First-principles data

rev-vdW-DF2 with HSE06 band edges predicts that a Be-on-Si substitution in zircon-type HfO₄Si (with the pure elements as reservoirs) (remark: not checked against measurements) has a formation energy with Fermi level in mid gap of 1.81 eV and a most stable charge with Fermi level in mid gap of -2 e.